According to DFT-r2SCAN, a small hole polaron in wurtzite AsGa (P6_3mc) (remark: no self-trapped carrier was found) has a self-trapping energy of 0.00 eV.
At the r2SCAN+rVV10 level, a small hole polaron in BiGaIn2S6 (P2_1/m) (remark: no self-trapped carrier was found) shows a self-trapping energy of 0.00 eV.
At the DFT-r2SCAN level, a small hole polaron in AlCu2InS4 (I-4) (remark: no self-trapped carrier was found) shows a self-trapping energy of 0.00 eV.
According to DFT-r2SCAN, a small hole polaron in FePtSb2Ti2 (I-42d) (remark: no self-trapped carrier was found) has a self-trapping energy of 0.00 eV.